{"formula": "amorphous InGaZnO4 of low density (5.24 g/cm³)", "case": "O atom (bonded to 2 Ga and 1 Zn; 2.91 Å from the defect) at an O vacancy (charge 0; the missing O was bonded to 2 Ga and 1 Zn; nearest metals Ga at 1.5 Å, Ga at 1.6 Å, Zn at 1.9 Å, Zn at 3.1 Å and Ga at 3.7 Å)", "xc": "r²SCAN", "remark": "such values missed their lab check; a learned potential made the glass", "¹⁷O quadrupolar coupling constant C_Q [MHz]": 5.46, "quadrupolar asymmetry parameter ηQ": 0.52}